formula, space group, system, method, remark, result
Ni3Au2Al2, R-3m, 197Au Mössbauer spectrum, DFT (r2SCAN), -, quadrupole splitting (Au) -1.15 mm/s; field gradient Vzz (Au) -10.9 ×10²¹ V/m²; field gradient's asymmetry (Au) 0.00
K3La2NpS6, C2/m, -, r2SCAN+rVV10, -, calculated band gap 1.3 eV
In8Sn2Bi, C2/m, -, DFT (r2SCAN), -, energy above hull 95 meV/atom
GaV2Te4, C2/m, -, DFT (r2SCAN), -, slowest magnon speed 5.4 km/s
Y4IrZn3, P4/mmm, -, DFT (r2SCAN), -, field gradient Vzz (Ir) -1.71 ×10²¹ V/m²; field gradient's asymmetry (Ir) 0.00; quadrupole coupling size (Ir) 33.8 MHz; highest NQR line (Ir) 16.9 MHz
La2IrS5, Pbam, -, DFT (r2SCAN), -, quadrupole coupling size (Ir) 106 MHz; highest NQR line (Ir) 54.2 MHz
1L-InSe supported on Cu(110), -, -, r2SCAN+rVV10, -, change of vacuum level on adding the sheet -0.151 eV
Nb3RuIr2, Cmmm, Ir-193 Mossbauer data, DFT (r2SCAN), -, quadrupole splitting (Ir) 1.43 mm/s; field gradient Vzz (Ir) 9.24 ×10²¹ V/m²; field gradient's asymmetry (Ir) 0.00
CaBi2O4, C2/m, "substitutional Pb impurity at the Bi site, Δμ at the growth limit of lowest defect ΔHf", r2SCAN with HSE06 band edges, -, formation energy with Fermi level at valence band top (charge +1) 0.11 eV
EuYAuTe3, Cmcm, Au-197 Mossbauer data, r2SCAN+rVV10, -, quadrupole splitting (Au) 0.71 mm/s; field gradient Vzz (Au) 6.35 ×10²¹ V/m²; field gradient's asymmetry (Au) 0.61
vertical PbBi2Te4/GaTe heterostructure of monolayers, -, -, r2SCAN+rVV10 with HSE06 band edges, this method failed a lab check: barrier for holes, hole barrier from the lower sheet into the upper -0.180 eV
Zr3IrCu2Al3, P-62m, Ir-193 Mossbauer data, DFT (r2SCAN), -, quadrupole splitting (Ir) -2.09 mm/s; field gradient Vzz (Ir) -13.5 ×10²¹ V/m²; field gradient's asymmetry (Ir) 0.00
ZrCuSiAs, P4/nmm, electrons as charge carriers, r2SCAN + spin-orbit coupling, "The undoped crystal's own electrons and holes change the coefficient by 10 μV/K or more up to 10²¹ per cm³ at 300 K, up to 10²¹ at 600 K and up to 10²¹ at 900 K, and the second set's often at heavier doping and lower temperature too. Those values hang on the overlap, and on giving electrons and holes the same relaxation time. r2SCAN can close a real gap. HSE06 gives these bands no gap", highest power factor over relaxation time (600 K) 3.9 ×10¹⁰ W/(m K² s)
Cs2ThBr6, Fm-3m, -, r2SCAN + spin-orbit coupling, -, valence split off energy 0.26 eV
Y6IrSb2, P-62m, -, r2SCAN+rVV10, -, field gradient Vzz (Ir) 22.3 ×10²¹ V/m²; field gradient's asymmetry (Ir) 0.00; quadrupole coupling size (Ir) 440 MHz; highest NQR line (Ir) 220 MHz
Y2Fe12Co5, R-3m, -, r2SCAN + spin-orbit coupling, -, "orbital moments (spins along c, Y) -0.010 μB; orbital moments (spins along a, Y) -0.010 μB"